Calculated properties

compound  functional  result
Ba in 6 nm of Ga23In13N36  VASP (HSE06 on PBE+U geometries)  level position in the gap, Et − E_VBM 1.027 eV; electron capture barrier height 0.112 eV; log10 of the Shockley–Read–Hall lifetime -8.61 s; IQE at 1000 A/cm² 23.4 %
Li–O in 4 nm of Al5Ga12In19N36  VASP (PBE)  level position in the gap, Et − E_VBM 0.2820 eV; log10 of the Shockley–Read–Hall lifetime -4.85 s; IQE at 1000 A/cm² 39.1 %
Ba in Al3Ga33N36  VASP (PBE+U)  level position in the gap, Et − E_VBM 1.272 eV; nonradiative hole capture barrier 0.374 eV; peak temperature in the DLTS spectrum 617 K; radiative Cn 0.0918 10⁻¹³ cm³/s
zinc–phosphorus defect pair in the Ga₃₀In₆N₃₆ lattice  HSE06 with charge correction, and PBE+U band edges corrected to HSE06  level position in the gap, Et − E_VBM 0.9268 eV
Ba in 10 nm of Ga18In18N36  VASP (HSE06 on PBE+U geometries)  level position in the gap, Et − E_VBM 1.116 eV; electron capture barrier height 0.000740 eV; log10 of the Shockley–Read–Hall lifetime -9.87 s
Al₃₀Ga₆N₃₆ doped with arsenic  VASP (PBE)  level position in the gap, Et − E_VBM 0.6050 eV; nonradiative hole capture barrier 0.0675 eV; peak temperature in the DLTS spectrum 306 K; radiative Cn 6.15 10⁻¹³ cm³/s
5-nm-thick Sr-doped Ga₁₉In₁₇N₃₆  VASP (HSE06 on PBE+U geometries)  level position in the gap, Et − E_VBM 0.7932 eV; electron capture barrier height 0.0872 eV; log10 of the Shockley–Read–Hall lifetime -8.99 s; IQE at 1000 A/cm² 8.67 %
Ga₃₂In₄N₃₆ doped with arsenic  VASP (PBE+U)  level position in the gap, Et − E_VBM 0.1578 eV; nonradiative hole capture barrier 0.00232 eV; peak temperature in the DLTS spectrum 77.2 K; radiative Cn 6.52 10⁻¹³ cm³/s
Be–O pair defect (host: Ga₁₇In₁₉N₃₆, thickness: 6 nm)  VASP (HSE06 on PBE+U geometries)  level position in the gap, Et − E_VBM 0.1730 eV
Al₈Ga₂₈N₃₆ doped with carbon  VASP (HSE06 on PBE+U geometries)  level position in the gap, Et − E_VBM 1.115 eV; nonradiative hole capture barrier 0.248 eV; log₁₀ of the hole capture coefficient Cp -7.32 cm³/s; peak temperature in the DLTS spectrum 511 K
8-nm-thick Ca-doped Al₁Ga₁₈In₁₇N₃₆  VASP (HSE06 on PBE+U geometries)  level position in the gap, Et − E_VBM 0.5350 eV; electron capture barrier height 0.288 eV; log10 of the Shockley–Read–Hall lifetime -6.05 s; log10 of the internal quantum efficiency (IQE) at 10 A/cm² 1.87 %
Sr–O in 20 nm of Ga17In19N36  VASP (HSE06 on PBE+U geometries)  level position in the gap, Et − E_VBM 0.3920 eV; electron capture barrier height 0.233 eV
C in Al21Ga9In6N36  HSE06 with charge correction, and PBE+U band edges corrected to HSE06  level position in the gap, Et − E_VBM 1.280 eV
Al₁₆Ga₁₇In₃N₃₆ doped with strontium  VASP (PBE+U)  level position in the gap, Et − E_VBM 1.195 eV; log₁₀ of the hole capture coefficient Cp -9.79 cm³/s; peak temperature in the DLTS spectrum 631 K; radiative Cn 0.0625 10⁻¹³ cm³/s
C–Si in Ga30In6N36  VASP (HSE06 on PBE+U geometries)  level position in the gap, Et − E_VBM 0.4932 eV; nonradiative hole capture barrier 0.0130 eV; luminescence photon energy 1.74 eV; radiative Cn 1.89 10⁻¹³ cm³/s
lithium–oxygen defect pair in the AlN lattice  VASP (PBE+U)  level position in the gap, Et − E_VBM 1.341 eV; nonradiative hole capture barrier 0.220 eV; radiative Cn 0.198 10⁻¹³ cm³/s
Ba in 10 nm of Ga22In14N36  VASP (PBE+U)  level position in the gap, Et − E_VBM 1.015 eV; electron capture barrier height 0.112 eV; log10 of the Shockley–Read–Hall lifetime -8.76 s; IQE at 1000 A/cm² 13.5 %
10-nm-thick Ba-doped Ga₂₅In₁₁N₃₆  VASP (HSE06 on PBE+U geometries)  level position in the gap, Et − E_VBM 1.118 eV; electron capture barrier height 0.180 eV; log10 of the Shockley–Read–Hall lifetime -7.81 s; IQE at 1000 A/cm² 46.3 %
Al₂₅Ga₅In₆N₃₆ doped with carbon  VASP (PBE+U)  level position in the gap, Et − E_VBM 1.316 eV; log₁₀ of the hole capture coefficient Cp -9.74 cm³/s; peak temperature in the DLTS spectrum 676 K; radiative Cn 0.293 10⁻¹³ cm³/s
Ba–S in Al12Ga24N36  VASP (PBE+U)  level position in the gap, Et − E_VBM 1.153 eV; nonradiative hole capture barrier 0.180 eV; log₁₀ of the hole capture coefficient Cp -8.83 cm³/s; luminescence photon energy 2.22 eV
C in Al24Ga12N36  VASP (PBE+U)  level position in the gap, Et − E_VBM 1.521 eV; log₁₀ of the hole capture coefficient Cp -9.58 cm³/s; peak temperature in the DLTS spectrum 766 K; radiative Cn 0.500 10⁻¹³ cm³/s
barium–oxygen defect pair in the Ga₃₅In₁N₃₆ lattice  VASP (HSE06 on PBE+U geometries)  level position in the gap, Et − E_VBM 0.8591 eV; luminescence photon energy 1.84 eV; radiative Cn 0.901 10⁻¹³ cm³/s
lithium–oxygen defect pair in the GaN lattice  HSE06 with charge correction, and PBE+U band edges corrected to HSE06  level position in the gap, Et − E_VBM 0.9438 eV
Al₁₁Ga₂₅N₃₆ doped with barium  VASP (PBE+U)  level position in the gap, Et − E_VBM 1.351 eV; log₁₀ of the hole capture coefficient Cp -9.98 cm³/s; peak temperature in the DLTS spectrum 661 K; radiative Cn 0.124 10⁻¹³ cm³/s